Re3Se5Te, isolated sheet by r²SCAN => average distance from each atom to its closest neighbor 2.516 Å, distance between the outermost atomic planes 3.540 Å, lattice constant a 3.307 Å, cell parameter along the b axis 17.73 Å, average distance from the Re site to its 6 nearest neighbors 2.559 Å
Ti6InAlC2 (P4/mmm), +2.25% shear, axes [001] and [100] by GGA-PBEsol => average distance from each atom to its closest neighbor 2.247 Å, shortest C–neighbor distance in the first coordination shell 2.076 Å, maximum first-shell bond length around carbon 2.090 Å
PbSi7C8 (P3m1), -3% axial strain along [0001] at fixed cross-section by GGA-PBE => average distance from each atom to its closest neighbor 1.873 Å, shortest Si–neighbor distance in the first coordination shell 1.804 Å, maximum first-shell bond length around silicon 1.923 Å
Al2NP (R3m), -2.25% uniaxial strain along [0001], other dimensions held by GGA-PBE => average distance from each atom to its closest neighbor 2.023 Å, shortest Al–neighbor distance in the first coordination shell 1.889 Å, maximum first-shell bond length around aluminum 2.068 Å
Pt2Ni2GeSi3 (Pm), +3.6% axial strain along [001] at fixed cross-section by GGA-PBE => average distance from each atom to its closest neighbor 2.391 Å, shortest Ni–neighbor distance in the first coordination shell 2.332 Å, maximum first-shell bond length around nickel 3.022 Å
CdZn3 (Pmm2), +1.6% axial strain along [010] at fixed cross-section by GGA-PBE => average distance from each atom to its closest neighbor 2.782 Å, shortest Zn–neighbor distance in the first coordination shell 2.748 Å, maximum first-shell bond length around zinc 3.339 Å
TaAg (P4/nmm), +1.5% shear, axes [110] and [001] by r²SCAN => average distance from each atom to its closest neighbor 2.779 Å, shortest Ta–neighbor distance in the first coordination shell 2.774 Å, maximum first-shell bond length around tantalum 3.402 Å
Zr3Mn3Sn2 (P-6m2), on the lattice of Ti3Mn3Sn2 by GGA-PBE => average distance from each atom to its closest neighbor 2.766 Å, average distance from the Zr site to its 12 nearest neighbors 2.837 Å